Calculated properties

We ran DFT-r2SCAN on Sn3Ge [P-4m2] and found that its net magnetic moment is 0.00 μB per atom. When ZnCd3O4 [Pmn2_1] is calculated with HSEsol, the net magnetic moment is 0.00 μB per atom. We ran DFT-r2SCAN on Hf2Al3C4 [P63/mmc] and found that its net magnetic moment is 0.00 μB per atom. We ran HSEsol on Sn7TiMg8As16 [I-4] and found that its net magnetic moment is 0.00 μB per atom. When Ga3Co8Mn4Si [Pm-3m] is calculated with DFT-r2SCAN, the net magnetic moment is 1.10 μB per atom. We ran DFT-r2SCAN on ZnCdSeS [I2_12_12_1] and found that its net magnetic moment is 0.00 μB per atom. When Fe6CoAl [R-3m] is calculated with DFT-r2SCAN, the net magnetic moment is 2.13 μB per atom. When Na3OI [P6_3/mmc] is calculated with r2SCAN+rVV10, the net magnetic moment is 0.00 μB per atom.